[PBE+U] strontium vanadium chromium oxide SrVCr2O7 [Pmmn]: unit-cell parameter a = 5.415 angstrom, b = 10.61 angstrom, c lattice constant = 5.504 angstrom
[PBEsol] ZrTiO4 [Pmn21], +2% biaxial strain in the (001) plane: unit-cell parameter a = 3.970 angstrom, b = 6.358 angstrom, c lattice constant = 8.967 angstrom, mass per unit volume = 2.980 g cm⁻³, mean nearest-neighbour distance = 1.889 angstrom, d_min(O–first shell) = 1.798 angstrom [expt.: unstrained ZrTiO4 (orthorhombic, Pbcn): density 5.15 g/cm³ (theoretical density from unit cell)]
[r2SCAN] potassium niobium oxide KNbO3 [P4mm], -2.25% uniaxial strain along [110]: unit-cell parameter a = 3.945 angstrom, c lattice constant = 4.151 angstrom, mass per unit volume = 4.630 g cm⁻³, mean nearest-neighbour distance = 2.079 angstrom, d_min(K–first shell) = 2.752 angstrom, longest K bond length in the first coordination shell = 2.961 angstrom [expt.: unstrained KNbO3 (orthorhombic, Amm2): density 4.617 g/cm³; unstrained KNbO3 (tetragonal, P4mm): a = 3.997, c = 4.063 Å]
[PBE] chromium hafnium silicide Cr4Hf2Si5 [Ibam]: unit-cell parameter a = 7.559 angstrom, b = 16.04 angstrom, c lattice constant = 4.927 angstrom
[rev-vdW-DF2] GeScSbTe4 [R3m], -1.6% biaxial strain in the (0001) plane: unit-cell parameter a = 4.119 angstrom, c lattice constant = 42.11 angstrom, mass per unit volume = 6.035 g cm⁻³, mean nearest-neighbour distance = 2.898 angstrom, d_min(Te–first shell) = 2.817 angstrom, longest Te bond length in the first coordination shell = 3.273 angstrom
[PBE] ZnSiO3 [C2/m], at 6 GPa: unit-cell parameter a = 14.38 angstrom, b = 2.752 angstrom, c lattice constant = 5.202 angstrom, mass per unit volume = 4.681 g cm⁻³, mean nearest-neighbour distance = 1.775 angstrom, average distance from the Zn site to its 3 nearest neighbors = 1.923 angstrom [expt.: ZnSiO3 (ilmenite, R-3) at ambient pressure: density 5.253 g/cm³ (X-ray density, powder X-ray diffraction)]
[r2SCAN] indium aluminum arsenide In7AlAs8 [Pmm2], +4.5% biaxial strain in the (001) plane: unit-cell parameter a = 4.474 angstrom, b = 8.952 angstrom, c lattice constant = 11.49 angstrom, mass per unit volume = 5.161 g cm⁻³, mean nearest-neighbour distance = 2.632 angstrom, d_min(As–first shell) = 2.515 angstrom
[PBEsol] AlGa3PAs3 [R3m]: unit-cell parameter a = 3.967 angstrom, c lattice constant = 38.88 angstrom, mass per unit volume = 4.625 g cm⁻³, mean nearest-neighbour distance = 2.413 angstrom, d_min(Ga–first shell) = 2.356 angstrom, longest Ga bond length in the first coordination shell = 2.452 angstrom
[PBE] layered hexagonal AlN: unit-cell parameter a = 3.312 angstrom, c lattice constant = 4.187 angstrom, mass per unit volume = 3.422 g cm⁻³, mean nearest-neighbour distance = 1.912 angstrom, d_min(N–first shell) = 1.912 angstrom, longest N bond length in the first coordination shell = 2.094 angstrom [expt.: AlN (hexagonal, P63mc): density 3.26 g/cm³ (theoretical)]
[r2SCAN] ZrOs2 [P63/mmc]: unit-cell parameter a = 5.199 angstrom, c lattice constant = 8.583 angstrom, mass per unit volume = 15.59 g cm⁻³, mean nearest-neighbour distance = 2.708 angstrom [expt.: a = 5.219, c = 8.538 Å (C14)]
[PBEsol] mercury zinc telluride HgZn3Te4 [Amm2], -1% uniaxial strain along [010]: unit-cell parameter a = 4.370 angstrom, b = 8.655 angstrom, c lattice constant = 12.44 angstrom, mass per unit volume = 6.403 g cm⁻³, mean nearest-neighbour distance = 2.648 angstrom, d_min(Hg–first shell) = 2.771 angstrom
[PBE] CuPt-ordered AlGaAs2, -1.5% uniaxial strain along [1-100]: unit-cell parameter a = 4.027 angstrom, c lattice constant = 19.96 angstrom, mass per unit volume = 4.337 g cm⁻³, mean nearest-neighbour distance = 2.475 angstrom, d_min(Ga–first shell) = 2.480 angstrom, longest Ga bond length in the first coordination shell = 2.498 angstrom